Formula; Space group; Theory; E_f [eV per atom]
rhodium diarsenide; #14; r2SCANh; -0.64
MgVO3; #2; r2SCAN+U; -2.73
Pb24Ti7SiO40; #1; r2SCANh; -1.92
MgCd3S4; P-43m; r²SCAN; -1.02
Sc5Pd2Bi; #140; r²SCAN; -0.69
Zr5Ga4; #193; r²SCAN; -0.62
Mg16MnCo15Ge16; #121; r²SCAN; -0.21
naldrettite (Pd2Sb); -; PBEsol; -0.47